DFT results

| Crystal | Space group | Functional | Remark | Magnetization M [Bohr magnetons per atom] |
|---|---|---|---|---|
| α-MgH2 | P42/mnm | PBE | - | 0.00 |
| orthorhombic Li5OBr3 | Imm2 | PBE | - | 0.00 |
| rhombohedral HfTi2Ni9 | R-3m | r2SCAN | - | 0.00 |
| triclinic MgV2F6 | P1 | r2SCAN+U | the magnetic order is undecided | 0.33 |
| rhombohedral NbV3O6 | R32 | r2SCAN+U | the magnetic order is undecided | 0.00 |
| NaAl(AsO4)F | C2/c | r2SCAN | - | 0.00 |
| tetragonal CaCdO2 | I41/amd | r2SCAN | - | 0.00 |
| orthorhombic MgAlPS | Pmc21 | r2SCAN | - | 0.00 |